Calculations on aluminum atoms randomly occupying nickel lattice sites in cubic Ni3Al (Pm-3m, cubic) (5.8 per 100 lattice sites, or 8% of the Ni sites, begun with parallel moments) with PBEsol yield a shortest distance from Al to the nearest Al of 2.53 Å, a shortest distance from Al to the nearest Ni of 2.34 Å and a shortest distance from Ni to the nearest Ni of 2.40 Å.